Simulation summary

crystal & system & theory & remark & result \\
\hline
SnO2 (P42/mnm) with S on 1.04% of the O sites (5.7×10²⁰ cm⁻³) & periodic array of neutral dopants, at the undoped r2SCAN lattice, site symmetry m, no spin-orbit coupling & LAK on r²SCAN geometries & not checked against measurements; another form is close in energy, and other methods may prefer it & band velocity relative to the undoped band's (corrected for the array's band folding, conduction band, at the level that one electron per dopant would reach) 0.99; spectral weight kept by the unfolded band (conduction band, at the level that one electron per dopant would reach) 99 %; share of the band on S (conduction band, at the level that one electron per dopant would reach) 0.7 %; share of the band on the replaced atom before doping (conduction band, at the level that one electron per dopant would reach) 0.4 % \\
anatase TiO2 (I41/amd) with Hf on 6.25% of the Ti sites (1.8×10²¹ cm⁻³) & periodic array of neutral dopants, at the undoped r2SCAN lattice, no spin-orbit coupling & TASK on r²SCAN geometries & not checked against measurements & band velocity relative to the undoped band's (corrected for the array's band folding, conduction band, at the level that one electron per dopant would reach) 1.02; spectral weight kept by the unfolded band (conduction band, at the level that one electron per dopant would reach) 92 %; share of the band on Hf (conduction band, at the level that one electron per dopant would reach) 0.3 %; share of the band on the replaced atom before doping (conduction band, at the level that one electron per dopant would reach) 6.0 % \\
R3m-phase InGaZnO$_{4}$ doped on the Zn site at Lu/(Lu + Zn) = 11.1 at.% (1.4×10²¹ Lu atoms/cm³) & crystal with separate Ga and Zn layers, neutral dopants in a periodic supercell, undoped r2SCAN lattice parameters, without SOC & LAK on r²SCAN geometries & not checked against measurements & band velocity relative to the undoped band's (corrected for the array's band folding, at the Fermi surface) 1; spectral weight kept by the unfolded band (at the Fermi surface) 99 %; share of the band on Lu (at the Fermi surface) 1.1 %; share of the band on the replaced atom before doping (at the Fermi surface) 0.9 % \\
InGaZnO$_{4}$ (space group R3m) with 1% F substitution on the O sublattice (4.9×10²⁰ cm⁻³) & Ga and Zn in separate layers, periodic neutral dopants, site beside 1 Ga and 3 Zn, undoped r2SCAN lattice, site symmetry 3m, no SOC & LAK on r²SCAN geometries & not checked against measurements; another form is close in energy, and other methods may prefer it & band velocity relative to the undoped band's (corrected for the array's band folding, at the Fermi surface) 1; spectral weight kept by the unfolded band (at the Fermi surface) 99 %; share of the band on F (at the Fermi surface) 0.2 %; share of the band on the replaced atom before doping (at the Fermi surface) 0.4 % \\
Pmc21 MgZnO$_{2}$ doped with 1.3×10^21 cm^-3 H on O sites (3.12% substitution) & ordered alloy, periodic array of neutral dopants, site beside 2 Mg and 2 Zn, at the undoped r2SCAN lattice, site symmetry m, no spin-orbit coupling & LAK on r²SCAN geometries & not checked against measurements; another form is close in energy, and other methods may prefer it & band velocity relative to the undoped band's (corrected for the array's band folding, at the Fermi surface) 0.79; spectral weight kept by the unfolded band (at the Fermi surface) 77 %; share of the band on H (at the Fermi surface) 0.9 %; share of the band on the replaced atom before doping (at the Fermi surface) 2.0 % \\
Si-doped AlAs (F-43m, 3.4×10²⁰ cm⁻³, 1.56% of As sites substituted) & non-SOC calculation, ordered array of neutral impurities, host at its undoped r2SCAN lattice constants & LAK on r²SCAN geometries & not checked against measurements; its carriers are neither clearly free nor bound & band velocity relative to the undoped band's (corrected for the array's band folding, valence band, at the level that one hole per dopant would reach) 0.84; spectral weight kept by the unfolded band (valence band, at the level that one hole per dopant would reach) 64 %; share of the band on Si (valence band, at the level that one hole per dopant would reach) 11 %; share of the band on the replaced atom before doping (valence band, at the level that one hole per dopant would reach) 1.3 % \\